compound & case & functional & remark & ¹⁷O NMR quadrupolar coupling parameter C_Q [MHz] \\
\hline
amorphous In-Ga mixed oxide with a molar In-to-Ga ratio of 2:1 & O atom (bonded to 3 In and 1 Ga; 3.70 Å from the defect) at interstitial H (charge -1; as H on metal; nearest metals In at 1.8 Å, Ga at 2.5 Å, Ga at 2.8 Å, Ga at 2.9 Å and Ga at 3.0 Å) & HSE06 on r2SCAN geometries & such values missed their lab check; a learned potential made the glass; usually not the lowest form at this charge; includes a lasting rearrangement of the glass & 1.34 \\